DFT results

4H-silicon carbide in P6₃mc, defect pair of substitutional F on the C site and a C-on-Si antisite defect, in its lowest form at each charge
functional: r2SCAN
remark: not checked against measurements
relaxation volume (charge 0): -2.2 Å³
slope of the formation energy with tensile biaxial strain in the (001) plane (charge 0): 150 meV/%
slope of the formation energy with tensile strain under uniaxial stress along [100] (charge 0, minimum over orientations): -33 meV/%
slope of the formation energy with tensile strain under uniaxial stress along [100] (charge 0, maximum over orientations): 246 meV/%

diamond-cubic germanium, Be interstitial, in the lowest form on its migration path
functional: PBEsol
remark: the same calculation in r2SCAN missed its lab check
relaxation volume (charge +2, Fermi level at the valence band top): 12.8 Å³
relaxation volume (charge +2, Fermi level at the conduction band bottom): 27.0 Å³

InGaZnO₄ (IGZO) in P2/m, defect pair of substitutional Si on the Ga site and substitutional N on the O site, with its cations ordered, in its lowest form at each charge
functional: DD-r2SCAN
remark: not checked against measurements
relaxation volume (charge +2, Fermi level at the valence band top): 4.6 Å³
relaxation volume (charge +2, Fermi level at the conduction band bottom): 12.0 Å³
slope of the formation energy with tensile biaxial strain in the (001) plane (charge +2, Fermi level at the valence band top): 129 meV/%
slope of the formation energy with tensile strain under uniaxial stress along [100] (charge +2, Fermi level at the valence band top): 5 meV/%

c-silicon, defect pair of a N interstitial and substitutional Sn, in its lowest form at each charge
functional: HSE06
relaxation volume (charge +1, Fermi level at the valence band top): 17.1 Å³
relaxation volume (charge +1, Fermi level at the conduction band bottom): 14.3 Å³
slope of the formation energy with tensile biaxial strain in the (001) plane (charge +1, Fermi level at the valence band top, minimum over orientations): -217 meV/%
slope of the formation energy with tensile biaxial strain in the (001) plane (charge +1, Fermi level at the valence band top, maximum over orientations): 38 meV/%
slope of the formation energy with tensile strain under uniaxial stress along [110] (charge +1, Fermi level at the valence band top, minimum over orientations): -132 meV/%
slope of the formation energy with tensile strain under uniaxial stress along [110] (charge +1, Fermi level at the valence band top, maximum over orientations): 99 meV/%

cassiterite (stannic oxide), substitutional Ti on the Sn site, in its lowest form at each charge
functional: HSEsol
remark: not checked against measurements
relaxation volume (charge 0): -5.0 Å³
slope of the formation energy with tensile biaxial strain in the (001) plane (charge 0): 58 meV/%
slope of the formation energy with tensile strain under uniaxial stress along [100] (charge 0): 11 meV/%

wurtzite gallium(III) nitride in P6₃mc, Ta interstitial, in the lowest form on its migration path
functional: PBEsol
remark: a rival form or path lies close; not checked against measurements
relaxation volume (charge +2, Fermi level at the valence band top): 22.7 Å³
relaxation volume (charge +2, Fermi level at the conduction band bottom): 33.9 Å³

hexagonal lanthana in P3̄m1, substitutional Al on the La site, in its lowest form at each charge
functional: r2SCAN
remark: not checked against measurements
relaxation volume (charge 0): -4.3 Å³
slope of the formation energy with tensile biaxial strain in the (001) plane (charge 0): 227 meV/%
slope of the formation energy with tensile strain under uniaxial stress along [100] (charge 0): 43 meV/%

wurtzite zinc(II) oxide in P6₃mc, substitutional Sb on the Zn site, in its lowest form at each charge
functional: DD-r2SCAN
remark: not checked against measurements
relaxation volume (charge +1, Fermi level at the valence band top): 10.9 Å³
relaxation volume (charge +1, Fermi level at the conduction band bottom): 13.4 Å³
slope of the formation energy with tensile biaxial strain in the (001) plane (charge +1, Fermi level at the valence band top): -88 meV/%
slope of the formation energy with tensile strain under uniaxial stress along [100] (charge +1, Fermi level at the valence band top, minimum over orientations): -60 meV/%
slope of the formation energy with tensile strain under uniaxial stress along [100] (charge +1, Fermi level at the valence band top, maximum over orientations): -6 meV/%

beta-silicon nitride, defect pair of substitutional O on the N site and substitutional O on the N site, in its lowest form at each charge
functional: DD-r2SCAN
remark: not checked against measurements
relaxation volume (charge 0): 7.1 Å³
slope of the formation energy with tensile biaxial strain in the (001) plane (charge 0): -231 meV/%
slope of the formation energy with tensile strain under uniaxial stress along [100] (charge 0, minimum over orientations): -85 meV/%
slope of the formation energy with tensile strain under uniaxial stress along [100] (charge 0, maximum over orientations): -50 meV/%

α-aluminum oxide, substitutional F on the O site, in its lowest form at each charge
functional: HSE06
remark: not checked against measurements
relaxation volume (charge -1, Fermi level at the valence band top): 7.6 Å³
relaxation volume (charge -1, Fermi level at the conduction band bottom): -0.6 Å³
slope of the formation energy with tensile biaxial strain in the (001) plane (charge -1, Fermi level at the valence band top): -330 meV/%
slope of the formation energy with tensile strain under uniaxial stress along [100] (charge -1, Fermi level at the valence band top, minimum over orientations): -174 meV/%
slope of the formation energy with tensile strain under uniaxial stress along [100] (charge -1, Fermi level at the valence band top, maximum over orientations): -66 meV/%

β-gallium(III) oxide in C2/m, substitutional As on the Ga site, in its lowest form at each charge
functional: HSE06
remark: not checked against measurements
relaxation volume (charge +2, Fermi level at the valence band top): 1.3 Å³
relaxation volume (charge +2, Fermi level at the conduction band bottom): 16.1 Å³
slope of the formation energy with tensile biaxial strain in the (001) plane (charge +2, Fermi level at the valence band top): -24 meV/%
slope of the formation energy with tensile strain under uniaxial stress along [100] (charge +2, Fermi level at the valence band top): -16 meV/%

Al₃Ru₂ in I4/mmm, N interstitial
functional: r2SCAN
relaxation volume (245-site supercell): 6.6 Å³
distance from the defect atom to the nearest Al atom: 1.85 Å
Bader charge of the N defect atom: -1.79 e

m-hafnia, defect pair of an O vacancy and substitutional Al on the Hf site, in its lowest form at each charge
functional: r2SCAN
remark: not checked against measurements
relaxation volume (charge -1, Fermi level at the valence band top): -4.0 Å³
relaxation volume (charge -1, Fermi level at the conduction band bottom): -4.9 Å³
slope of the formation energy with tensile biaxial strain in the (001) plane (charge -1, Fermi level at the valence band top): 125 meV/%
slope of the formation energy with tensile strain under uniaxial stress along [100] (charge -1, Fermi level at the valence band top): -20 meV/%

zinc-blende boron nitride, defect pair of a B vacancy and substitutional C on the B site, in its lowest form at each charge
functional: DD-r2SCAN
remark: not checked against measurements
relaxation volume (charge -2, Fermi level at the valence band top): 1.3 Å³
relaxation volume (charge -2, Fermi level at the conduction band bottom): 0.1 Å³
slope of the formation energy with tensile biaxial strain in the (001) plane (charge -2, Fermi level at the valence band top, minimum over orientations): -79 meV/%
slope of the formation energy with tensile biaxial strain in the (001) plane (charge -2, Fermi level at the valence band top, maximum over orientations): -40 meV/%
slope of the formation energy with tensile strain under uniaxial stress along [110] (charge -2, Fermi level at the valence band top, minimum over orientations): -51 meV/%
slope of the formation energy with tensile strain under uniaxial stress along [110] (charge -2, Fermi level at the valence band top, maximum over orientations): -20 meV/%

Ir (iridium) in Fm3̄m, iridium vacancy at a coherent twin boundary with (111) as the twin plane
functional: r2SCAN
relaxation volume (far from the fault): -5.3 Å³

RhAl (rhodium aluminide) in Pm3̄m, oxygen trapped by the aluminum vacancy, O next to 4 Al and 1 Rh, one Rh atom moved from its own site to a site of Al
functional: r2SCAN
remark: rough, from a coarse k-mesh
relaxation volume: 0.3 Å³

C in Fd-3m, B on C's site, in its lowest form at each charge
functional: HSE06
relaxation volume (charge -1, Fermi level at the valence band top): 1.8 Å³
relaxation volume (charge -1, Fermi level at the conduction band bottom): 0.9 Å³
slope of the formation energy with tensile biaxial strain in the (001) plane (charge -1, Fermi level at the valence band top): -93 meV/%
slope of the formation energy with tensile strain under uniaxial stress along [110] (charge -1, Fermi level at the valence band top): -46 meV/%

monoclinic zirconium dioxide in P2₁/c, Sn interstitial, in the lowest form on its migration path
functional: DD-r2SCAN
remark: not checked against measurements
relaxation volume (charge +4, Fermi level at the valence band top): 14.6 Å³
relaxation volume (charge +4, Fermi level at the conduction band bottom): 15.8 Å³

wurtzite aluminum nitride in P6₃mc, N-on-Al antisite defect, in its lowest form at each charge
functional: r2SCAN
remark: not checked against measurements
relaxation volume (charge +2, Fermi level at the valence band top): -9.4 Å³
relaxation volume (charge +2, Fermi level at the conduction band bottom): 4.1 Å³
slope of the formation energy with tensile biaxial strain in the (001) plane (charge +2, Fermi level at the valence band top): 382 meV/%
slope of the formation energy with tensile strain under uniaxial stress along [100] (charge +2, Fermi level at the valence band top): 136 meV/%

anatase titania, Ge interstitial, in the lowest form on its migration path
functional: HSE06
remark: not checked against measurements
relaxation volume (charge +4, Fermi level at the valence band top): 16.6 Å³
relaxation volume (charge +4, Fermi level at the conduction band bottom): 15.7 Å³

MnP-type nickel monosilicide in Pnma, substitutional Sn on the Ni site
functional: PBEsol
remark: not checked against measurements
relaxation volume: 15.7 Å³
slope of the formation energy with tensile biaxial strain in the (001) plane: -269 meV/%
slope of the formation energy with tensile strain under uniaxial stress along [100]: -39 meV/%

Al in Fm-3m, Re on Al's site at the intrinsic stacking fault on (111)
functional: r2SCAN (VASP)
relaxation volume (far from the fault): -6.1 Å³

zinc-blende gallium(III) arsenide, defect pair of an As vacancy and substitutional N on the As site, in the lowest form on its migration path
functional: r2SCAN
remark: a rival form or path lies close; this method missed its lab check
relaxation volume (charge +1, Fermi level at the valence band top): -35.3 Å³
relaxation volume (charge +1, Fermi level at the conduction band bottom): -17.6 Å³

Al₃V (vanadium trialuminide) in I4/mmm, O interstitial, D022 structure
functional: r2SCAN
relaxation volume (256-site supercell): 7.4 Å³
distance from the defect atom to the nearest Al atom: 1.96 Å

bcc molybdenum, substitutional Ru
functional: RPBE
remark: the same calculation in PBEsol missed its lab check
relaxation volume: -1.8 Å³
slope of the formation energy with tensile biaxial strain in the (110) plane: 31 meV/%
slope of the formation energy with tensile strain under uniaxial stress along [100]: 14 meV/%

Si₂N₂O (disilicon dinitride oxide) in Cmc2₁, H interstitial, in its lowest form at each charge
functional: DD-r2SCAN
remark: not checked against measurements
relaxation volume (charge +1, Fermi level at the valence band top): -3.6 Å³
relaxation volume (charge +1, Fermi level at the conduction band bottom): 6.5 Å³
slope of the formation energy with tensile biaxial strain in the (001) plane (charge +1, Fermi level at the valence band top): 67 meV/%
slope of the formation energy with tensile strain under uniaxial stress along [100] (charge +1, Fermi level at the valence band top): 34 meV/%

hcp ruthenium metal in P6₃/mmc, Pt-vacancy complex, in the lowest form on its migration path
functional: PBEsol
remark: a rival form or path lies close; this method missed its lab check
relaxation volume: -2.6 Å³

MgO in Fm-3m, Na on Mg's site next to a vacancy of O, in its lowest form at each charge
functional: DD-r2SCAN
remark: not checked against measurements
relaxation volume (charge +1, Fermi level at the valence band top): 7.8 Å³
relaxation volume (charge +1, Fermi level at the conduction band bottom): 18.1 Å³
slope of the formation energy with tensile biaxial strain in the (001) plane (charge +1, Fermi level at the valence band top, minimum over orientations): -176 meV/%
slope of the formation energy with tensile biaxial strain in the (001) plane (charge +1, Fermi level at the valence band top, maximum over orientations): -96 meV/%
slope of the formation energy with tensile strain under uniaxial stress along [110] (charge +1, Fermi level at the valence band top, minimum over orientations): -82 meV/%
slope of the formation energy with tensile strain under uniaxial stress along [110] (charge +1, Fermi level at the valence band top, maximum over orientations): -45 meV/%

khatyrkite (copper dialuminide), substitutional S on the Al site
functional: PBEsol
remark: not checked against measurements
relaxation volume: 0.0 Å³
slope of the formation energy with tensile biaxial strain in the (001) plane: 57 meV/%
slope of the formation energy with tensile strain under uniaxial stress along [100]: 19 meV/%

ordered Hf₀.₅Zr₀.₅O₂ in Pc, Zr vacancy, an ordered alloy, in its lowest form at each charge
functional: HSE06
remark: an unsure charge correction; not checked against measurements
relaxation volume (charge -4, Fermi level at the valence band top): 10.3 Å³
relaxation volume (charge -4, Fermi level at the conduction band bottom): 3.4 Å³

TiSi (titanium monosilicide) in Pnma, nitrogen trapped by the titanium vacancy, N next to 2 Si and 3 Ti
functional: r2SCAN
remark: rough, from a coarse k-mesh
relaxation volume: -1.7 Å³